Computed values

compound; space group; system; theory; remark; result
bare Mo(110); -; "S atom (in C6H13S; bonded to C, and to 4 Mo of the surface) of reacted HexSH (split into C6H13S (on Mo) and H (on Mo)), coverage 0.89 per nm²"; PBEsol ΔSCF on r2SCAN+rVV10 geometries; "its lab check passed, but had no case like this; other products may be lower"; core-level S 2p3/2 binding energy (from the Fermi level, calibrated to one measured line) 163.02 eV
amorphous HfO2 on amorphous SiO2; -; "interstitial H (charge -1; 3.0 Å into the amorphous SiO2 from the interface; nearest its centre are H at 0.0 Å, Si at 1.5 Å and O at 2.4 Å) in a stack"; PBEsol on HSE06 geometries; "atoms' shifts narrowly missed their lab check; one small model of the interface; includes a wider rearrangement of the stack"; "initial-state Hf 4f binding-energy shift caused by the defect (one atom 3.7 Å from the defect's centre) 0.03 eV; initial-state Si 2p binding-energy shift caused by the defect (one atom 3.8 Å from the defect's centre) 0.43 eV; initial-state O 1s binding-energy shift caused by the defect (one atom 3.8 Å from the defect's centre) -0.07 eV; initial-state O 1s binding-energy shift caused by the defect (one atom 3.9 Å from the defect's centre) -0.02 eV"
a-In–Ga–Zn–O with cation ratio In:Ga:Zn = 4:1:1; -; "In atom (bonded to 5 O; to 6 O without the defect; 3.18 Å from the defect) at interstitial H (charge -1; as H on metal; nearest metals Zn at 1.7 Å, In at 2.1 Å, Ga at 2.2 Å, In at 3.2 Å and In at 3.7 Å)"; HSE06 on r2SCAN geometries; "such values missed their lab check, which had only other elements; a learned potential made the glass; usually not the lowest form at this charge; includes a lasting rearrangement of the glass"; quadrupole coupling C_Q of ¹¹⁵In 209 MHz
Ca2MgPt2; Immm; r2SCAN structure, axes a < b < c; GGA-PBEsol; -; ballistic conductance per area (across the (111) plane) 0.536 ×10¹⁵ S/m²
MgO; Fm-3m, No. 225; C_O, charge +3, spin 1/2, about Cs symmetry, nucleus: O with 6 Mg at 1.90 to 2.20 Å, 3.09 Å from the atom with the most spin, mean of 2 alike; HSE06; this charge is never the stable one; "isotropic ¹⁷O hyperfine coupling a -2.42 MHz; axial ¹⁷O hyperfine coupling b (A∥ = a + 2b) -1.45 MHz; quadrupole coupling eQVzz/h of ¹⁷O 0.69 MHz; field-gradient asymmetry η 0.58; net spin on the atom (in its Voronoi cell) 0.007 electrons; net p spin on the atom (in its PAW sphere) 0.006 electrons"
gaseous Ru(CO)2⁻; -; doublet, anion of: dicarbonylruthenium; ωB97X-D3(BJ); -; "Ru-C distance (center to ligand) 1.844 Å; C-Ru-C angle 123 degrees"
a-HfO2 (6.7 OH/nm²); -; "tetrakis(ethylmethylamido)hafnium adsorbed on a full inhibitor layer of acetylacetone (enol) (bound by Hacac + OH* → C5H7O2* + H2O; 3.3 per nm²), less one molecule per cell,, supercell area 1.19 nm², p_gas = 10 Pa"; transition-state theory on rev-vdW-DF2//r2SCAN+rVV10; "not checked against measurements; crowded by its periodic images; one patch of a glass that a learned potential made; with estimated vibrations"; log10 of the equilibrium fractional coverage by the intact molecule, ignoring reactions (250 °C) -9.8
InGaZnO4 (amorphous, quench rate = 270 K/ps); -; Zn atom (bonded to 5 O at 1.92 to 2.24 Å), pristine, quenched model 3; r2SCAN with semicore states; "such values missed their lab check; a learned potential made the glass"; quadrupole coupling C_Q of ⁶⁷Zn -26.7 MHz
β-Si3N4(0001) covered with NH2 (6.0 nm⁻²) and NH (6.0 nm⁻²); -; band of the N-H stretch of weakly hydrogen-bonded NH bonded to two Si (one mode per cell) at the reacting site before the step N-HfCl3* + NH3 → N-HfCl2(NH2)* + HCl (earlier: HfCl4 binds at N-H and loses Cl as HCl), computational cell 1.5 nm² in area; r2SCAN+rVV10; such values missed their lab check in r2SCAN+rVV10; "harmonic wavenumber 3366 cm-1; harmonic wavenumber with D in place of H 2459 cm-1"
H-terminated Si(110) (one H per top Si atom) with 4.8 H per nm² additionally adsorbed; -; reaction 1/2 H2(g) → H(surface), periodic surface cell, 1.25 nm² in area; HSE06//r2SCAN+rVV10; "r2SCAN+rVV10 missed its lab check on metals; a rebuilt layer, which a real surface needn't reach"; "mean reaction energy (from zero up to this coverage) 0.07 eV; mean reaction energy (from 3.2 per nm² up to this coverage) 0.03 eV"
a-SiO2 (4.1 OH/nm²); -; "TiCl4 adsorbed on a full inhibitor layer of acetic acid (bound by AcOH + OH* → C2H3O2* + H2O; 3.4 per nm²), less one molecule per cell,, supercell area 1.45 nm², p_gas = 10 Pa"; transition-state theory on rev-vdW-DF2//r2SCAN+rVV10; "not checked against measurements; one patch of a glass that a learned potential made; the slab has a lower form; with estimated vibrations"; log10 of the equilibrium fractional coverage by the intact molecule, ignoring reactions (250 °C) -6.1
reaction Ru(C2H5)Cp(CO)2* → RuCp(CO)2* + C2H5* on Ru(0001) precovered with 10.1 O per nm²; -; slab area 1.59 × 10⁻¹⁴ cm² per cell; rev-vdW-DF2; -; "Ru-C distance in the transition state (breaking bond) 2.98 Å; magnitude of the transition state's imaginary frequency (rigid slab) 42 cm-1; net Bader charge on the adsorbate in the transition state 0.64 e; zero-point correction to the forward barrier -0.02 eV"
a-Al2O3 (7.2 OH/nm²); -; "reaction [C6H5N]H* + AlMe3 → [C6H5N]AlMe2* + CH4 (AlMe3 = trimethylaluminium) at a full inhibitor layer of aniline (bound by aniline + OH* → C6H6N* + H2O; 4.5 per nm²), less one molecule per cell,, supercell area 1.11 nm², p_gas = 10 Pa"; transition-state theory on rev-vdW-DF2//r2SCAN+rVV10; "not checked against measurements; one patch of a glass that a learned potential made; the slab has a lower form; with estimated vibrations"; "log10 of the net rate per site in s⁻¹, ignoring competing reactions (150 °C) -3.6; log10 of the net rate per site in s⁻¹, ignoring competing reactions (250 °C) -3.4; log10 of the net rate per site in s⁻¹, ignoring competing reactions (350 °C) -3.3"
single Co interstitial in borosilicate glass containing four B per 15 Si atoms; -; EF at midgap; r²SCAN; "not checked against measurements; the glass is a bond-switching model"; most stable charge state 1 e
isolated neutral Lu–Pt diatomic system; -; lowest state found, E(AB) − E(A) − E(B); scalar-relativistic ωB97M-V; "not checked against measurements; lacks spin-orbit coupling, which matters here"; "interaction energy (1.8 Å apart) 0.987 eV; interaction energy (2 Å apart) -3.032 eV"
the gas-phase dissociation Rh(CO)2(NO) → Rh(CO)2 + NO; -; -; r2SCAN-D4//ωB97X-D3(BJ); not checked against measurements; bond dissociation energy at 0 K 2.32 eV